Computed values

rev-vdW-DF2//r2SCAN+rVV10 predicts that the etch step (*N)2(*NH)SiF + Cl(g) → (*N)2SiClF + *NH• (Cl• breaking the Si-N back bond (to *NH), from the Si side) on β-Si3N4(0001) slab whose surface carries 6.0 F atoms and 6.0 NH species per nm² (1.50 nm^2 surface supercell) (remark: not checked against measurements; other bonds change too; without the halogen atom's spin-orbit coupling) has a reaction energy from the separated reactants to the product of 3.26 eV. HISS gives Mg on Sc's site in cubic Sc2O3 (space group Ia-3) (on the Sc site with 6 O neighbours at a mean 2.12 Å, net spin 1 μB at charge 0 and 0 μB at charge -1, in a metastable form at charge -1) (remark: the same atoms are lower as another defect; such values missed their lab check) a vertical emission energy for radiative electron capture at charge state 0 of 3.78 eV and a vertical valence-band-to-defect transition energy, initial charge 0 of 2.87 eV. r²SCAN gives polar orthorhombic (Pca21) Hf0.5Zr0.5O2 with Sn on 6.25% of the cation sites ((111) film biaxially strained by +2%, one Hf15Zr15Sn2O64 SQS, P reversal in 32 f.u., lowest path found, path unconstrained) (remark: not checked against measurements) a barrier height for polarization switching of 38.0 meV per formula unit. LAK on r2SCAN geometries predicts that an In atom (bonded to 6 O; 3.69 Å from the defect) at interstitial H (charge -1; as H on metal; nearest metals In at 1.8 Å, In at 1.9 Å, In at 2.9 Å, In at 3.2 Å and In at 3.3 Å) in amorphous In-Ga-O with In:Ga = 3:1 (remark: such values missed their lab check, which had only other elements; a learned potential made the glass; usually not the lowest form at this charge) has a ¹¹⁵In C_Q of -234 MHz. HSE predicts that a technetium dopant on an aluminum site in aluminum nitride (M_tot = 4 μ_B at q = 0, M_tot = 5 μ_B at q = -1, metastable state at q = 0) (remark: from an extrapolated curve; such barriers missed their lab check, and real ones can be far lower) has a classical hole-capture energy barrier from the crossing of the configuration-coordinate curves, initial charge -1 of 2.16 eV. PBEsol (partly with r2SCAN force constants) + T-matrix gives an iron dopant on a gallium site in corundum-type gallium(III) oxide (charge state +2, 3 unpaired electrons) (remark: not checked against measurements; the defect's scattering is probably a little low; a charged defect's resonance can depend on the cell's size; leaves out scattering by the defect's spin or reorientation) a lowest resonance frequency of phonon scattering from scattering phase shifts, sharp and broad resonances alike of 3.2 THz. DD-r2SCAN predicts that F on O's site in α-quartz GeO2 (space group P3121) (net spin 1 μB at charge 0 and 0 μB at charge -1, in a metastable form at charge 0) (remark: one charge is never the lowest (negative U); it has rearranged away from the named sites; the carrier moves to other atoms on the way, and a lower barrier may exist; one vibration describes it poorly; from an extrapolated curve; such barriers missed their lab check, and real ones can be far lower) has a classical hole-capture energy barrier from the crossing of the configuration-coordinate curves, initial charge -1 of 2.40 eV. r2SCAN+rVV10//rev-vdW-DF2 predicts that the reaction Rh(MeCp)(chd)* → Rh(MeCp)* + chd* on Rh(211) precovered with 7.9 O per nm² (1.78 nm² cell, chd: 1,3-cyclohexadiene) (remark: the same calculation in rev-vdW-DF2 missed its lab check on clean surfaces' barriers; the layer rearranges into a higher form than its reference, and a lower one may exist; an adsorbate's ring lies on the surface, and has nearly left its metal; the barrier may be too high, as the path starts above the reactants' lowest state; the surface itself rearranges; the slab's lower magnetic state isn't used) has an activation energy (E_a) relative to the adsorbed reactant state of 0.72 eV. rev-vdW-DF2 gives the reaction Pt(CH3)3(Cp)* → Pt(cyclo[CCHCHCHCH])(CH3)3* + H* on Si-terminated PtSi(011) (axes b < a < c) precovered with 15.8 Si per nm² (cell cross-section 1.58 nm^2) (remark: this method missed its lab check on clean surfaces' barriers; the search may have missed a lower arrangement of the layer; the barrier may be far too high, as the top wasn't joined to the reactant; no saddle, as the path falls straight to the products) an activation energy along the proposed path, from the adsorbed reactant of 0.73 eV and an apparent activation energy along the proposed path, relative to the reactant in the gas phase of 0.10 eV. r2SCAN+rVV10 gives a surface O atom (bonded to 2 Hf, and to Ta of the adsorbate; 0.1 Å above the adsorbate-free surface's top heavy atom) beside intact adsorbed Ta(NMe2)5 on bare (-111) surface of monoclinic HfO2 (adsorption density 0.76 nm⁻²) (remark: partly dissociated, with a bond stretched by over 18%) an O-Hf bond length (min) of 2.13 Å, a largest bond length d(O–Hf) of 2.19 Å and a distance from surface O to the bonded Ta atom of the adsorbate of 1.99 Å. LAK on r2SCAN geometries predicts that an O atom (bonded to 3 In at 2.09 to 2.21 Å) in amorphous In2O3 (defect-free, quenched sample 5) (remark: such values missed their lab check; a learned potential made the glass) has a ¹⁷O quadrupolar coupling constant C_Q of 3.26 MHz. r²SCAN predicts that Zn on Y's site in cubic Y2O3 (space group Ia-3) (on the Y site with 6 O neighbours at a mean 2.28 Å, net spin 1 μB at charge -2 and 0 μB at charge -3) (remark: it has rearranged away from the named sites; one charge is never the lowest (negative U)) has a ΔQ in the one-dimensional configuration coordinate diagram (-2/-3) of 3.55 amu^½ Å and a largest atom displacement on changing charge state, -2/-3 of 0.54 Å. LAK on r2SCAN geometries predicts that an O atom (bonded to 2 Ga and 1 Zn at 1.86 to 1.87 Å) in amorphous Ga-Zn-O with Ga:Zn = 5:1 (sample 7, generated by quenching, no defect introduced) (remark: such values missed their lab check; a learned potential made the glass) has a ¹⁷O quadrupolar coupling constant C_Q of 5.57 MHz. r²SCAN predicts that the O atom (of those within 4 Å) whose 1s level changes most at an O vacancy holding one H (charge +1) in amorphous InGaZnO_x (In/Ga/Zn molar ratio 5/1/6) (remark: such values missed their lab check; a learned potential made the glass; some sites include a lasting rearrangement of the glass) has an unsigned ¹⁷O QCC (C_Q), avg. of the 7 O(1 In, 3 Zn) sites of 2.63 MHz. r²SCAN gives cubic ruthenium (space group Fm-3m) ([11-2] shear on (111) at fixed hydrostatic p = 4 GPa, other σ_ij relaxed, σ and ε taken with respect to the unsheared state at p) (remark: past the first instability in r2SCAN) a strain enthalpy at 10.5% shear strain of 71.4 meV/atom, a strain enthalpy at 14% shear strain of 125.7 meV/atom, a strain enthalpy at 17.5% shear strain of 190.9 meV/atom, a strain enthalpy at 21% shear strain of 262.7 meV/atom and a strain enthalpy at 24.5% shear strain of 335.1 meV/atom. RPBE//rev-vdW-DF2 gives Si3H8* → SiH3SiH2SiH2* + H* on I-precovered, Si-terminated Mo3Si(110) (5.9 I/nm²) (cell cross-section 1.35 nm^2) (remark: it may split as it lands; the barrier may be far too high, as the top wasn't joined to the reactant; getting through the layer probably has a higher barrier; no saddle, as the path falls straight to the products; the reactant is unbound in this method, so this means little) an activation energy along the proposed path, from the adsorbed reactant of 1.67 eV.